First-principles data

Compound	Case	Method	Remark	Result
Ge(001)-(2×1) with all other surface sites capped by H	reaction SiH3CH3(g) → SiH3* + CH3* (dissociative adsorption) at the two atoms of one dimer (bare Ge and bare Ge), 2.56 nm² slab cell	HSE06-D3(BJ)//r2SCAN+rVV10 with a ωB97M-V cluster correction	not checked against measurements	adsorption energy before reaction (negative if bound) -0.57 eV; reaction energy (from the separated reactants to the product) -1.66 eV
hydroxylated α-Al2O3(1-102), with 4.1 terminal OH and 4.1 bridging OH per nm²	reaction O-H* + SiMe3(NMe2) → O-SiMe3* + HNMe2 (first ligand exchange), 1.22 nm² slab cell	ωB97M-V//r2SCAN+rVV10	not checked against measurements; other bonds change too	adsorption energy before reaction (negative if bound) -0.83 eV; reaction energy (from the separated reactants to the separated products) -1.05 eV; reaction energy (from the separated reactants to the adsorbed products, before desorption) -1.66 eV; desorption energy of the gaseous product 0.60 eV
hydroxylated α-cristobalite SiO2(101) with 4.9 single silanols per nm²	etch step (*O)3SiF + F2(g) → (*O)2SiF2 + *OF (F2 breaking the Si-O back bond), lateral cell area of 1.63 nm²	r2SCAN+rVV10	not checked against measurements	adsorption energy before reaction (negative if bound) -0.23 eV; reaction energy (from the separated reactants to the product) -1.38 eV
surface-fluorinated monoclinic HfO2(-111) (F coverage: 18.3 atoms/nm²)	ligand transfer F* + Al(C2H5)3 → C2H5* + AlF(C2H5)2, which hands C2H5 to a top Hf atom (originally bonded to 5 F and 3 O), lateral cell area of 1.31 nm²	RPBE//r2SCAN+rVV10	not checked against measurements; the starting site has a lower form; the surface is metastable, as it has a lower form	adsorption energy before reaction (negative if bound) 0.29 eV; reaction energy (from the separated reactants to the separated products) 0.40 eV; reaction energy (from the separated reactants to the adsorbed products, before desorption) -1.11 eV; desorption energy of the gaseous product 1.51 eV
stepped Si(001)-2x1:H surface, SB steps, rebonded edge structure	reaction SnCl4(g) + H* → SnCl3* + HCl(g) (exchange with a surface group; the two bonds swap partners) at a surface Si atom that is rebonded to a step, 4.73 nm² slab cell	HSE06-D3(BJ)//r2SCAN+rVV10	not checked against measurements	adsorption energy before reaction (negative if bound) -0.61 eV; reaction energy (from the separated reactants to the separated products) -0.65 eV
β-Si3N4(0001) with 6.0 × 10^14 cm⁻² NH2 and 6.0 × 10^14 cm⁻² NH	etch step (*N)2(*NH)SiF + H2O(g) → (*N)(*NH)SiF(OH) + *NH (H2O breaking the Si-N back bond (to *N)), lateral cell area of 1.50 nm²	r2SCAN+rVV10	not checked against measurements	adsorption energy before reaction (negative if bound) -0.44 eV; reaction energy (from the separated reactants to the product) 0.29 eV; reaction energy (from the separated reactants to the product, at the best site found) -0.17 eV
Ru(0001) with O adatoms occupying one in four hcp hollows in a (2×2) array	reaction Pt(MeCp)Me3 → Pt(MeCp)Me2* + Me* (dissociative adsorption), 1.01 nm² slab cell	r2SCAN+rVV10	not checked against measurements	adsorption energy before reaction (negative if bound) -1.28 eV; reaction energy (from the separated reactants to the product) -1.25 eV; reaction energy (from the separated reactants to the product, at the best site found) -2.13 eV
bare Co(0001)	reaction HfCl4 → HfCl3* + Cl* (dissociative adsorption), 0.84 nm² cell	r2SCAN+rVV10	not checked against measurements	adsorption energy before reaction (negative if bound) -2.19 eV; reaction energy (from the separated reactants to the product) -2.23 eV